DFT results

Compound  Space group  System  Method  Remark  Result
CoZr4Se8  No. 12  -  r2SCAN  -  volumetric mass density 5.808 g/cm^3; nearest-neighbor distance averaged over all atoms 2.639 angstrom; length of lattice vector a 12.27 angstrom; lattice constant b 7.540 angstrom; unit cell dimension c 8.942 angstrom; interaxial angle β in the conventional cell 133.1 degrees
Pb3Cd2ZnV  No. 12  -  PBEsol  not the ground state  volumetric mass density 9.441 g/cm^3; nearest-neighbor distance averaged over all atoms 3.045 angstrom; length of lattice vector a 10.27 angstrom; lattice constant b 6.546 angstrom; unit cell dimension c 6.095 angstrom; interaxial angle β in the conventional cell 124.3 degrees
In4SnTe7  No. 164  -  r²SCAN+rVV10  -  volumetric mass density 6.457 g/cm^3; nearest-neighbor distance averaged over all atoms 2.955 angstrom; length of lattice vector a 4.284 angstrom; unit cell dimension c 23.80 angstrom; mean In-site bond distance (CN = 6) 3.027 angstrom
Sn2MgPb2Te5  No. 166  -  r2SCAN  -  volumetric mass density 6.767 g/cm^3; nearest-neighbor distance averaged over all atoms 3.156 angstrom; length of lattice vector a 4.499 angstrom; unit cell dimension c 55.20 angstrom; mean Te-site bond distance (CN = 6) 3.185 angstrom
Ga2AlZn3Hf  No. 15  -  r2SCAN  -  volumetric mass density 7.243 g/cm^3; nearest-neighbor distance averaged over all atoms 2.746 angstrom; length of lattice vector a 9.948 angstrom; lattice constant b 5.493 angstrom; unit cell dimension c 9.595 angstrom; interaxial angle β in the conventional cell 108.9 degrees
Zn2Hg2SSe3  No. 160  -  r2SCAN  -  volumetric mass density 6.602 g/cm^3; nearest-neighbor distance averaged over all atoms 2.502 angstrom; length of lattice vector a 4.115 angstrom; unit cell dimension c 41.21 angstrom; mean Hg-site bond distance (CN = 4) 2.623 angstrom
NbTaCr2C4  No. 160  30% unlike-species pairs, R3m ordering  r2SCAN  -  volumetric mass density 8.693 g/cm^3; nearest-neighbor distance averaged over all atoms 2.149 angstrom; length of lattice vector a 3.112 angstrom; unit cell dimension c 58.19 angstrom
RbCsI2O6  No. 6  -  HSE06  -  volumetric mass density 4.697 g/cm^3; nearest-neighbor distance averaged over all atoms 2.070 angstrom; length of lattice vector a 4.632 angstrom; lattice constant b 6.565 angstrom; unit cell dimension c 6.606 angstrom; interaxial angle β in the conventional cell 90.64 degrees
ZrSn2  P6422  -  PBEsol  -  volumetric mass density 8.260 g/cm^3; nearest-neighbor distance averaged over all atoms 2.992 angstrom; length of lattice vector a 5.477 angstrom; unit cell dimension c 7.628 angstrom; mean Zr-site bond distance (CN = 10) 3.094 angstrom
Ta4BaC6  No. 123  -  r2SCAN  -  volumetric mass density 9.299 g/cm^3; nearest-neighbor distance averaged over all atoms 2.188 angstrom; length of lattice vector a 4.276 angstrom; unit cell dimension c 9.112 angstrom; avg. 1NN shell distance (C site) 2.142 angstrom
Nb2SiSe2  No. 166  -  r²SCAN+D3(BJ)  -  volumetric mass density 6.171 g/cm^3; nearest-neighbor distance averaged over all atoms 2.559 angstrom; length of lattice vector a 3.581 angstrom; unit cell dimension c 27.02 angstrom; mean Si-site bond distance (CN = 6) 2.503 angstrom
RbCsF4  No. 12  -  r2SCAN  -  volumetric mass density 4.233 g/cm^3; nearest-neighbor distance averaged over all atoms 2.246 angstrom